an O vacancy with added H near the interface of SiO2 on the polar faces of 4H-SiC, 5.0 Å into the amorphous SiO2 from interface 1, the Si face, (0001), of 4H-SiC against SiO2
functional: HISS
remark: one site in one model; a metastable level in HSE06; the passivant doesn't stay bonded at the defect; its depth differs with its charge; the same calculation in HSE06 missed its lab check
transition level above valence band of 4H-SiC (+3/+2): 0.61 eV